Q: What does DFT-r2SCAN give for the amorphous phase of Ni50Zr50 (nspin = 1, connectivity from covalent radii with 0.45 Å tolerance on their sum) (remark: a learned potential made the glass)?
A: The partial coordination number of Ni around Ni is 2.97, the average CN of Zr around Ni is 7.09, the average CN of Ni around Zr is 7.09 and the partial coordination number of Zr around Zr is 8.08.